First-principles data

the reaction SiCl3CH3* → CH3* + SiCl3* on Si-terminated hexagonal MoSi2(10-11) was studied in r2SCAN+rVV10//rev-vdW-DF2 (remark: not checked against measurements), where its energy of reaction with all species adsorbed separately equals -0.29 eV. The reaction SiMe3Cl → C3H8ClSi* + H* (by C-H scission; SiMe3Cl = chlorotrimethylsilane) on bare Cu(111) (0.88 nm² cell) was studied in optB88-vdW//r2SCAN+rVV10 (remark: not checked against measurements), where its ΔE_rxn (separated reactants → adsorbed products, surface annealed) equals 0.22 eV. The reaction N-H* + Ru(EtCp)2 → N-Ru(EtCp)* + EtCpH (Ru(EtCp)2 = bis(ethylcyclopentadienyl)ruthenium) at a full inhibitor layer of HCOOH (bound by HCOOH + NH2* → CHO2* + NH3; 4.3 per nm²), less one molecule per cell, on amorphous Si3N4 with surface densities of 4.3 NH2 and 4.3 NH per nm² (1.16 nm² cell) was studied in optB88-vdW//r2SCAN+rVV10 (remark: not checked against measurements; its edge-sharing tetrahedra may be unusually reactive; one patch of a glass that a learned potential made; the slab has a lower form), where its reaction energy to the adsorbed products, relative to the separated reactants equals 0.55 eV. the splitting of surface-bound PF into adsorbed fluorine and phosphorus atoms on Co/Si-terminated CoSi(100) was studied in rev-vdW-DF2 (remark: not checked against measurements), where its energy of reaction with all species adsorbed separately equals -1.05 eV.